Computed values

We ran r²SCAN+rVV10 on Si5C5H2 [No. 156] and found that its volume is 10 Å³ per atom.

When hafnium mononitride (HfN) [No. 194] is calculated with r²SCAN, the density is 13.75 g/cm³, the energy above competing phases is -61 meV/atom, the cohesive energy is 7.49 eV/atom and the states at Fermi level is 0.10 per eV per atom. Experimentally, HfN (Fm-3m) has a density of 14 g/cm³ (theoretical density). Experimentally, HfN (NaCl type, Fm-3m) has a cohesive energy of 8.03 eV per atom.

We ran r²SCAN on PbMgCl6 [No. 163] and found that its net magnetic moment is 0.0 μB per atom.

We ran r²SCAN+rVV10 on Pt7Te [I4/mmm] and found that its density is 17.95 g/cm³, its energy above competing phases is 189 meV/atom, its cohesive energy is 5.57 eV/atom and its states at Fermi level is 1.44 per eV per atom.

We ran RPBE on Ca2ZnGa (011) [No. 26] and found that its adsorption energy of whole NH3 in RPBE is -0.64 eV.

When SrBe3O4 [P-62c] is calculated with r²SCAN, the density is 3.65 g/cm³ and the cohesive energy is 6.06 eV/atom.

We ran r²SCAN on Be3N2 [Ia-3] and found that its net magnetic moment is 0.0 μB per atom.

When Ga7TcSi8O28 [No. 3] is calculated with r²SCAN, the formation energy is -2.5 eV per atom.

When Zn7BeSe8 [No. 216] is calculated with r²SCAN+rVV10, the net magnetic moment is 0.0 μB per atom.

We ran r²SCAN on SbB7O12 [No. 1] and found that its volume is 12 Å³ per atom.

When CaCeV2O8 [No. 119] (ion: H, by: interstitial, directions: 1) is calculated with HSE06 (on a learned potential's structures, which DFT didn't relax again where its forces were small, with any size correction from that potential's own relaxations, and in HSE06's lattice), the migration barrier for interstitial H along the easiest path, by HSE06 is 0.55 eV.

When Cd(SH)Cl [No. 186] is calculated with r²SCAN+rVV10, the density is 3.74 g/cm³, the energy above competing phases is 48 meV/atom and the cohesive energy is 2.77 eV/atom.

When H in an interstitial position in Y8Bi7Te9 [No. 35] is calculated with r²SCAN+rVV10, the volume that one added H atom takes up is 5.4 Å³ and the change of the cell's net moment with one H atom added is 0.00 μB.

When KCa4Hg2GaC16 [P3m1] is calculated with r²SCAN+rVV10, the volume is 15 Å³ per atom.

We ran r²SCAN on NaGe2 [C2/m] and found that its bulk modulus is 33 GPa.

We ran r²SCAN on Pr4Ni25 [No. 194] (remark: 4f moments left out; the magnetic order is undecided) and found that its largest atomic moment is 0.68 μB, its magnetisation is 0.32 T and its size of the spin polarisation at Fermi level is 58 %.